Computed values

PBEsol predicts that Al4As3N (Amm2, orthorhombic) has a mean density of states in a window of roughly ±0.2 eV centred on E_F of 0.125 states/eV per atom.
PBEsol predicts that Co2Fe (P-6m2, hexagonal) (under 4 GPa) (remark: doubtful) has a mean density of states in a window of roughly ±0.2 eV centred on E_F of 1.302 states/eV per atom and a spin polarisation of the electronic states near the Fermi level of -9.24 %.
PBEsol gives AuCuHf4 (C2/m, monoclinic) (-2% (001) biaxial strain) a mean density of states in a window of roughly ±0.2 eV centred on E_F of 0.487 states/eV per atom, a strain energy of 10.53 meV/atom and an average in-plane stress (tensile positive) of -4.485 GPa.
PBEsol gives ClHOTi (Pmm2, orthorhombic) (+1.6% (001) biaxial strain) a mean density of states in a window of roughly ±0.2 eV centred on E_F of 0.407 states/eV per atom, an average Fermi velocity of 2.270 10⁵ m/s, a spin polarisation of the electronic states near the Fermi level of -3.53 %, a max. atomic spin moment m_s of 0.944 μB, a strain energy of 2.584 meV/atom and an average in-plane stress (tensile positive) of 2.366 GPa.
SCAN predicts that HfMgTi2 (Pmm2, orthorhombic) (under 8 GPa) has a mean density of states in a window of roughly ±0.2 eV centred on E_F of 1.155 states/eV per atom.
AM05 gives L12 Ag3Mg a mean density of states in a window of roughly ±0.2 eV centred on E_F of 0.278 states/eV per atom and an average Fermi velocity of 12.41 10⁵ m/s.
PBE predicts that AsGaMo6 (Pm-3, cubic) has a mean density of states in a window of roughly ±0.2 eV centred on E_F of 0.469 states/eV per atom.
SCAN gives Ag3As (Pmm2, orthorhombic) (+2% (001) biaxial strain) a mean density of states in a window of roughly ±0.2 eV centred on E_F of 0.303 states/eV per atom and an average Fermi velocity of 7.405 10⁵ m/s.
PBEsol gives CrB4 (Immm) a mean density of states in a window of roughly ±0.2 eV centred on E_F of 0.101 states/eV per atom.
SCAN gives AuIn4 (Ccce) (+2% biaxial strain in the (010) plane) a mean density of states in a window of roughly ±0.2 eV centred on E_F of 0.373 states/eV per atom.
vdW-DF-cx predicts that GeSe4Sn (P2/m, monoclinic) (-3% (100) biaxial strain) (remark: doubtful) has a mean density of states in a window of roughly ±0.2 eV centred on E_F of 0.189 states/eV per atom.
LDA gives hcp Pd (P63/mmc) a mean density of states in a window of roughly ±0.2 eV centred on E_F of 2.247 states/eV per atom.
PBE predicts that MnVC2 (P-6m2) (-3% uniaxial strain along [0001]) has a mean density of states in a window of roughly ±0.2 eV centred on E_F of 0.472 states/eV per atom and an average Fermi velocity of 2.346 10⁵ m/s.
PW91 gives Ba2N (R-3m, rhombohedral) a mean density of states in a window of roughly ±0.2 eV centred on E_F of 0.625 states/eV per atom and an average Fermi velocity of 2.805 10⁵ m/s.
RPBE gives A15 GaV3 a mean density of states in a window of roughly ±0.2 eV centred on E_F of 1.840 states/eV per atom, a spin polarisation of the electronic states near the Fermi level of -3.12 % and a max. atomic spin moment m_s of 0.143 μB.
PBEsol gives fcc Cu (under uniaxial strain of +0.8% in the [111] direction) a mean density of states in a window of roughly ±0.2 eV centred on E_F of 0.299 states/eV per atom, an average Fermi velocity of 10.86 10⁵ m/s and a strain energy of 0.112 meV/atom.
LDA predicts that osbornite (NTi) (+1.6% (111) biaxial strain) has a mean density of states in a window of roughly ±0.2 eV centred on E_F of 0.418 states/eV per atom and an average Fermi velocity of 7.031 10⁵ m/s.
LDA+SOC predicts that Ge2PbSi (R3m, rhombohedral) (lattice fixed to that of SnSiGe2) has a mean density of states in a window of roughly ±0.2 eV centred on E_F of 0.128 states/eV per atom.
LDA predicts that AuInSe2 (I4/mcm, tetragonal) (lattice fixed to that of TlInSe2) (remark: doubtful) has a mean density of states in a window of roughly ±0.2 eV centred on E_F of 0.224 states/eV per atom.
LDA predicts that Cd4GeS3Te2 (I4mm, tetragonal) (lattice fixed to that of Cd4SnS3Te2) has a mean density of states in a window of roughly ±0.2 eV centred on E_F of 0.148 states/eV per atom.
PBEsol predicts that Hf2Zr3N5 (R-3m) (+2.4% uniaxial strain along [1-100]) has a mean density of states in a window of roughly ±0.2 eV centred on E_F of 0.343 states/eV per atom, a strain energy of 7.039 meV/atom and a σ (uniaxial, tension positive) of 8.239 GPa.
PBEsol predicts that Se5SnZn4 (R-3m, rhombohedral) has a mean density of states in a window of roughly ±0.2 eV centred on E_F of 0.114 states/eV per atom.
rSCAN gives Ir6NbW (P-6m2, hexagonal) ([0001] axis strained by +2%, remaining dimensions unchanged) a mean density of states in a window of roughly ±0.2 eV centred on E_F of 0.462 states/eV per atom.
PBE predicts that alpha-C2Y (+3% biaxial strain in (100), no Poisson relaxation) has a mean density of states in a window of roughly ±0.2 eV centred on E_F of 0.288 states/eV per atom, an average Fermi velocity of 8.529 10⁵ m/s and an average in-plane stress (tensile positive) of 8.586 GPa.